Calculated properties

[DFT (PBE)] 6H-ZnS in P6_3mc: lowest optical phonon at the zone centre (negative if imaginary) = 37.11 cm⁻¹
[HSE03] Sb6STe8, sheet, +0.8% biaxial strain in its plane: ionization potential = 5.1 eV
[PET-OMAD-S+D3(BJ) (machine-learned potential)] InAlSc2Y2N6 in P2/m, -4.5% biaxial strain in the (001) plane: volume = 11 Å³ per atom
[LDA+SOC] Te in Pm-3m: density of states within about 0.2 eV of the Fermi level = 0.566 states/eV per atom
[RPBE] Ge3Si3N8 in P-6: computed smallest direct gap = 3.344 eV
[WC] zinc-blende SiGe in F-43m, -0.75% biaxial strain in the (001) plane: computed band gap = 0.4 eV [lab value: Si0.5Ge0.5 (alloy, amorphous): optical gap = 1.43 eV (film, hydrogenated a-Si,Ge:H, about 50 at.% Ge, magnetron sputtered, Tauc plot)]
[PET-OMat-S (machine-learned potential)] In7ScN8 in C2/m, -3% uniaxial strain along [001]: volume = 13 Å³ per atom
[Stillinger-Weber (force field)] HgCdSe2 in P-4m2, -3% biaxial strain in the (001) plane (remark: without LO-TO splitting): highest zone-center phonon frequency = 251 cm⁻¹
[PBE+D3(BJ)] As4S3Se3 in Cm: volume = 22 Å³ per atom
[DFT-LDA] Co4NbTi in F-43m, +3.6% biaxial strain in the (111) plane: density of states within about 0.2 eV of the Fermi level = 1.672 states/eV per atom, largest spin moment on one atom = 0.008 μB
[DFT-LDA] AlGa2BP4 in Pmm2: mean electron effective mass = 0.35 electron masses
[DFT-LDA] Hg3S2Se in I-4m2: formation energy = -0.2 eV per atom
[DFT (PBEsol)] Zn3InAlO6 in R3m, +0.5% biaxial strain in the (0001) plane: computed band gap = 1.3 eV
[MACE-MPA-0 (machine-learned potential)] Tl2SnCl6 in Fm-3m, -3.6% biaxial strain in the (001) plane, other dimensions held: energy relative to the unstrained cell = 8.131 meV/atom, mean in-plane stress, positive in tension = -1.415 GPa
[DFT (PBE)] TiZrPb2O6 in P4mm: shear modulus (Hill average) = 33.64 GPa, Young's modulus (Hill average) = 87.00 GPa, energy relative to the R3m structure = -14.05 meV/atom, Poisson's ratio (Hill average) = 0.293, longitudinal speed of sound in a polycrystal = 3.908 km/s [lab value: PbZr0.5Ti0.5O3 (alloy): shear modulus = 30 GPa (ceramic, sample possibly porous)]
[PBE+U] MnRuO4 in C2/m: largest spin moment on one atom = 4.500 μB